At the DD-r2SCAN level, a complex of a Hf-on-Si substitution and a Na interstitial (Hf(Si)–Naᵢ) in quartz (silica) in P3₂21 (lowest formation energy configuration for each q) (remark: not checked against measurements) shows a min eig(P_ij), elastic dipole tensor, q = +1, E_F − E_VBM = 0 (positive for expansion) of 1.8 eV, a P_2 (principal elastic dipole components ordered P_1 ≤ P_2 ≤ P_3, positive = expansive), q = +1, E_F = E_VBM of 7.0 eV and a largest elastic dipole eigenvalue at charge +1, Fermi energy at the valence-band maximum (positive if the lattice expands) of 15.8 eV.

According to r2SCAN, a complex of an As-on-N substitution and a Li-on-Ga substitution (AsN–LiGa) in α-gallium nitride (lowest formation energy configuration for each q) (remark: not checked against measurements) has a min eig(P_ij), elastic dipole tensor, q = -2, E_F − E_VBM = 0 (positive for expansion) of 18.3 eV, a P_2 (principal elastic dipole components ordered P_1 ≤ P_2 ≤ P_3, positive = expansive), q = -2, E_F = E_VBM of 18.3 eV and a largest elastic dipole eigenvalue at charge -2, Fermi energy at the valence-band maximum (positive if the lattice expands) of 21.4 eV.